Simulation summary

PBEsol predicts that V_Te^× (next to 2 Bi and 1 Sb) in a sheet of BiSbSeTe2 (20-atom host supercell) (remark: doubtful) has an ionization potential of 4.77 eV.
PBEsol gives the (11-20) surface of CuPt-ordered In2PAs [R3m] (6.3 Å film) an ionization potential of 5.06 eV.
r²SCAN gives Ga substituting for Al in Ti4AlC2As [P-6m2] (1 in 4) a density of states within about 0.4 eV of the Fermi level of 0.470 states/eV per atom.
HSEsol gives SiGe (010) [Cm, no. 8] (6.0 Å layer with hydrogen surface passivation) an electron affinity of 3.12 eV.